DFT results

CsK6Lu7Hf5O24 (space group C2/m, No. 12) was studied in r²SCAN, where its Debye mean of the sound speeds equals 1.76 km/s, its highest sound speed in any direction equals 5.92 km/s, its lowest sound speed in any direction equals 0.83 km/s, its acoustic impedance of a polycrystal equals 24.8 MRayl and its least lattice thermal conductivity at 300 K by Cahill's model equals 0.64 W/(m K).